DFT results

Calculations on CuRhTe4 (space group P2/m) with r2SCAN meta-GGA yield a volume of 25.8 Å³/atom.
Calculations on GaAl3AsSb3 (space group Amm2) (at 4 GPa) with r2SCAN meta-GGA yield a theoretical smallest direct gap of 0.318 eV.
With r2SCAN+SOC, we obtain for AuIn2Zn (space group P63/mmc) a density of states within about 0.2 eV of the Fermi level of 0.330 states/eV per atom.
Calculations on NOF (space group P212121) (at 3 GPa) with rVV10 (remark: doubtful: the cells may differ in a second way, such as a distortion that only some of them made, so their differences needn't come from the stated change) yield a lowest optical phonon at the zone centre (negative if imaginary) of 59.08 cm⁻¹.
With optB88-vdW, we obtain for AgFr2I6Mo (space group Fm-3m) a largest spin moment on one atom of 2.522 μB.
With SevenNet-l3i5 (machine-learned potential), we obtain for AgBiO2 (space group P21/m) a formation energy of -0.80 eV/atom.
Calculations on ordered Sr0.5Ca0.5ZnSi (space group P-3m1) with DFT (PBEsol) yield a density of states within about 0.2 eV of the Fermi level of 0.245 states/eV per atom, a shear modulus (Hill average) of 43.95 GPa, a Young's modulus (Hill average) of 104.9 GPa, an elastic constant C11 of 150.1 GPa, an elastic constant C12 of 26.54 GPa and an elastic constant C13 of 33.16 GPa.
With DFT (PBEsol), we obtain for CuHfPd (space group I4mm) a formation energy of -0.54 eV/atom.
With HSE06 hybrid DFT, we obtain for Cd3Pb2STe4 (space group R3m) a theoretical band gap of 1.17 eV.
With MACE-MPA-0+D3(BJ) (machine-learned potential), we obtain for BaAgBiSeS2 (space group Pm) a transverse speed of sound in a polycrystal of 1.788 km/s and an elastic Debye temperature of 198.6 K.
Calculations on ordered Sr0.5Ca0.5PtGeSi2 (space group Amm2) with optB88-vdW yield a density of states within about 0.4 eV of the Fermi level of 0.315 states/eV per atom.
Calculations on Ta2TiW (space group Fm-3m) (cell parameters taken from Ta2WRu) with LDA+SOC yield a density of states within about 0.2 eV of the Fermi level of 1.324 states/eV per atom.
With optB88-vdW, we obtain for Au2AgSn3In2 (space group P-4m2) a theoretical band gap of 0.00 eV.
Calculations on Cu2SSe3SiSr (space group P1) with DFT (PBEsol) (remark: without LO-TO splitting) yield a highest zone-center phonon of 462 cm-1.
With HISS, we obtain for Al2CrZn (space group I-4m2) (cell parameters taken from WZnAl2) a theoretical band gap of 0.00 eV.
With DFT-LDA, we obtain for AlAs2B3P2 (space group P3m1) a formation energy of -0.11 eV/atom.